{"formula": "Pb4Bi2O", "sg": "I4/mmm, no. 139", "xc": "DFT (r2SCAN)", "formation energy [eV/atom]": -0.27}
{"formula": "Y3As2Bi", "sg": "P-3m1, no. 164", "case": "P-3m1 atomic arrangement with 33% mixed pairs", "xc": "WC", "calculated band gap [eV]": 0.00}
{"formula": "Pb3HgSSe3", "sg": "Cm, no. 8", "xc": "hybrid DFT (HSE06)", "calculated band gap [eV]": 1.08}
{"formula": "Ta2W5", "sg": "C2/m, no. 12", "case": "(001) in-plane biaxial strain of +3%", "xc": "DFT (r2SCAN)", "lattice constant a [Å]": 9.913, "lattice constant b [Å]": 4.664, "lattice constant c [Å]": 5.186, "density [g/cm³]": 17.83, "mean distance to the nearest neighbour [Å]": 2.742, "shortest distance from Ta to its first shell of neighbours [Å]": 2.771}